First-principles data

GGA-PBEsol run on CaV2O6 (C2/m), -1% uniaxial strain along [010] finished: volume = 15 Å³ per atom
GGA-PBEsol run on Na2AgTlF6 (R3), (11-20) biaxial strain, ε = -3% finished: volume = 15 Å³ per atom
OFR2 run on Al3S4 (C2/m) finished: volume = 17 Å³ per atom
r2SCAN+D3(BJ) run on C2HgN2Te2 (C2/m) finished: volume = 25 Å³ per atom
GGA-PBEsol run on EuNiSn3 (I4mm) finished: volume = 23 Å³ per atom
GGA-PBEsol run on Ba3As2Sb (P-62m), (10-10) biaxial strain, ε = -3.6% finished: volume = 36 Å³ per atom
GGA-PBEsol run on TiFeCoSi (P42/mmc) finished: volume = 11 Å³ per atom
CHGNet 0.3.0 (machine-learned potential) run on ordered Cd0.5Zn0.5GeAs2 (I-4), -0.8% uniaxial strain parallel to [001] finished: volume = 25 Å³ per atom